First-principles data

compound	symmetry	functional	result	lab value
RbKMgH4	Cmcm	r2SCAN shifted to the HSE06 gap	refractive index at long wavelengths 1.71; electronic permittivity 2.93; refractive index at 589 nm 1.76; birefringence at long wavelengths 0.003; birefringence at 589 nm 0.002; Abbe number 23	-
trigonal W2MoSe2S4	No. 156	r2SCAN+rVV10 shifted to the HSE06 gap	refractive index at long wavelengths 3.39; electronic permittivity 11.5; refractive index at 589 nm 4.18; birefringence at long wavelengths 0.750; birefringence at 589 nm 1.507; onset of direct absorption at 1 per μm 1.91 eV	-
BaInCl3	P21/m	r2SCAN+rVV10 shifted to the HSE06 gap	refractive index at long wavelengths 1.91; electronic permittivity 3.64; refractive index at 589 nm 1.97; birefringence at long wavelengths 0.030; birefringence at 589 nm 0.034; Abbe number 20	-
TmAl3(BO3)4	R32	r2SCAN shifted to the HSE06 gap	refractive index at long wavelengths 1.71; electronic permittivity 2.93; refractive index at 589 nm 1.73; birefringence at long wavelengths 0.060; birefringence at 589 nm 0.062; Abbe number 81	-
orthorhombic Cd(SH)I	No. 31	r2SCAN+rVV10 shifted to the HSE06 gap	refractive index at long wavelengths 2.27; electronic permittivity 5.17; refractive index at 589 nm 2.41; birefringence at long wavelengths 0.058; birefringence at 589 nm 0.085; onset of direct absorption at 1 per μm 2.66 eV	-
monoclinic MnP2O7	No. 14	r2SCAN+U shifted to the HSE06 gap	refractive index at long wavelengths 1.93; electronic permittivity 3.71; refractive index at 589 nm 2.00; birefringence at long wavelengths 0.026; birefringence at 589 nm 0.031; Abbe number 15	-
monoclinic K2CoCl2F2	No. 12	r2SCAN+U shifted to the HSE06 gap	refractive index at long wavelengths 1.59; electronic permittivity 2.52; refractive index at 589 nm 1.60; birefringence at long wavelengths 0.056; birefringence at 589 nm 0.061; Abbe number 53	-
MgH10As4O16	P-1	r2SCAN+rVV10 shifted to the HSE06 gap	refractive index at long wavelengths 1.62; electronic permittivity 2.61; refractive index at 589 nm 1.63; birefringence at long wavelengths 0.072; birefringence at 589 nm 0.074; Abbe number 63	-
trigonal CdZnPdF6	No. 163	r2SCAN shifted to the HSE06 gap	refractive index at long wavelengths 1.59; electronic permittivity 2.54; refractive index at 589 nm 1.61; birefringence at long wavelengths 0.038; birefringence at 589 nm 0.040; Abbe number 46	-
rhombohedral MgMnO2	No. 166	r2SCAN+U shifted to the HSE06 gap	refractive index at long wavelengths 1.89; electronic permittivity 3.56; refractive index at 589 nm 1.92; birefringence at long wavelengths 0.013; birefringence at 589 nm 0.016; Abbe number 38	-
Cs2LiVS4	Fddd	r2SCAN+rVV10 shifted to the HSE06 gap	refractive index at long wavelengths 2.13; electronic permittivity 4.53; refractive index at 589 nm 2.32; birefringence at long wavelengths 0.069; birefringence at 589 nm 0.124; onset of direct absorption at 1 per μm 2.63 eV	-
trigonal RbSrTmBr6	No. 163	r2SCAN+rVV10 shifted to the HSE06 gap	refractive index at long wavelengths 1.71; electronic permittivity 2.92; refractive index at 589 nm 1.74; birefringence at long wavelengths 0.012; birefringence at 589 nm 0.013; Abbe number 33	-
SrPdF5	C2/c	r2SCAN shifted to the HSE06 gap	refractive index at long wavelengths 1.76; electronic permittivity 3.10; refractive index at 589 nm 1.92; birefringence at long wavelengths 0.492; birefringence at 589 nm 0.825; onset of direct absorption at 1 per μm 3.07 eV	-
Na2GaPuBr6	R3	r2SCAN+rVV10 shifted to the HSE06 gap	refractive index at long wavelengths 1.83; electronic permittivity 3.34; refractive index at 589 nm 1.87; birefringence at long wavelengths 0.008; birefringence at 589 nm 0.009; Abbe number 24	-
monoclinic Ba2SrPbSe4	No. 10	r2SCAN+rVV10 shifted to the HSE06 gap	refractive index at long wavelengths 2.47; electronic permittivity 6.11; refractive index at 589 nm 2.67; birefringence at long wavelengths 0.035; birefringence at 589 nm 0.057; Abbe number 9.1	-
RbKHgCl4	P21/m	r2SCAN+rVV10 shifted to the HSE06 gap	refractive index at long wavelengths 1.70; electronic permittivity 2.87; refractive index at 589 nm 1.73; birefringence at long wavelengths 0.035; birefringence at 589 nm 0.034; Abbe number 27	-
GeSeBr	C2/m	r2SCAN+rVV10 shifted to the HSE06 gap	refractive index at long wavelengths 2.28; electronic permittivity 5.22; refractive index at 589 nm 2.47; birefringence at long wavelengths 0.148; birefringence at 589 nm 0.059; onset of direct absorption at 1 per μm 2.29 eV	-
monoclinic CaBiF5	No. 15	r2SCAN shifted to the HSE06 gap	refractive index at long wavelengths 1.54; electronic permittivity 2.38; refractive index at 589 nm 1.56; birefringence at long wavelengths 0.026; birefringence at 589 nm 0.024; Abbe number 40	-
arsenopyrite-type RhP2	-	r2SCAN shifted to the HSE06 gap	refractive index at long wavelengths 4.22; electronic permittivity 17.8; refractive index at 589 nm 4.90; birefringence at long wavelengths 0.106; birefringence at 589 nm 0.466; onset of direct absorption at 1 per μm 1.40 eV	-
monoclinic Cs3NpF6	No. 12	r2SCAN shifted to the HSE06 gap	refractive index at long wavelengths 1.50; electronic permittivity 2.26; refractive index at 589 nm 1.52; birefringence at long wavelengths 0.022; birefringence at 589 nm 0.031; onset of direct absorption at 1 per μm 4.21 eV	-
La2CoTiO6	P21/c	r2SCAN+U shifted to the HSE06 gap	refractive index at long wavelengths 2.21; electronic permittivity 4.87; refractive index at 589 nm 2.27; birefringence at long wavelengths 0.022; birefringence at 589 nm 0.023; Abbe number 25	-
Rb2TaOCl5	I4mm	r2SCAN+rVV10 shifted to the HSE06 gap	refractive index at long wavelengths 1.78; electronic permittivity 3.17; refractive index at 589 nm 1.82; birefringence at long wavelengths 0.020; birefringence at 589 nm 0.032; Abbe number 29	-
monoclinic BiSnF5	No. 8	r2SCAN shifted to the HSE06 gap	refractive index at long wavelengths 1.83; electronic permittivity 3.34; refractive index at 589 nm 1.87; birefringence at long wavelengths 0.064; birefringence at 589 nm 0.070; Abbe number 28	-
triclinic Cu2MnBr8	No. 2	r2SCAN+U+rVV10 shifted to the HSE06 gap	refractive index at long wavelengths 2.51; electronic permittivity 6.30; refractive index at 589 nm 2.20; birefringence at long wavelengths 1.281; birefringence at 589 nm 0.797; onset of direct absorption at 1 per μm 1.53 eV	-
DyFeO3	Pnma	r2SCAN+U shifted to the HSE06 gap	refractive index at long wavelengths 2.18; electronic permittivity 4.74; refractive index at 589 nm 2.26; birefringence at long wavelengths 0.048; birefringence at 589 nm 0.056; Abbe number 19	size of the birefringence = 0.034 (orthorhombic perovskite, at 633 nm)
monoclinic Rb3PrAc2S6	No. 12	r2SCAN+rVV10 shifted to the HSE06 gap	refractive index at long wavelengths 2.09; electronic permittivity 4.37; refractive index at 589 nm 2.18; birefringence at long wavelengths 0.093; birefringence at 589 nm 0.115; Abbe number 16	-
monoclinic TlMnVBr6	No. 5	r2SCAN+U+rVV10 shifted to the HSE06 gap	refractive index at long wavelengths 2.04; electronic permittivity 4.17; refractive index at 589 nm 2.15; birefringence at long wavelengths 0.064; birefringence at 589 nm 0.185; onset of direct absorption at 1 per μm 1.87 eV	-
orthorhombic K2AgZnBr5	No. 36	r2SCAN+rVV10 shifted to the HSE06 gap	refractive index at long wavelengths 1.82; electronic permittivity 3.32; refractive index at 589 nm 1.86; birefringence at long wavelengths 0.015; birefringence at 589 nm 0.016; Abbe number 30	-
monoclinic Cu2NiGeO4	No. 10	r2SCAN+U shifted to the HSE06 gap	refractive index at long wavelengths 2.25; electronic permittivity 5.05; refractive index at 589 nm 2.36; birefringence at long wavelengths 0.242; birefringence at 589 nm 0.318; onset of direct absorption at 1 per μm 3.29 eV	-
MgAuF6	R-3	r2SCAN shifted to the HSE06 gap	refractive index at long wavelengths 1.75; electronic permittivity 3.05; refractive index at 589 nm 1.81; birefringence at long wavelengths 0.056; birefringence at 589 nm 0.095; onset of direct absorption at 1 per μm 2.62 eV	-
monoclinic Ra(BF4)2	No. 12	r2SCAN shifted to the HSE06 gap	refractive index at long wavelengths 1.42; electronic permittivity 2.01; refractive index at 589 nm 1.42; birefringence at long wavelengths 0.004; birefringence at 589 nm 0.004; Abbe number 140	-
monoclinic Hg2Mo2O7	No. 13	r2SCAN shifted to the HSE06 gap	refractive index at long wavelengths 2.38; electronic permittivity 5.65; refractive index at 589 nm 2.51; birefringence at long wavelengths 0.232; birefringence at 589 nm 0.305; Abbe number 13	-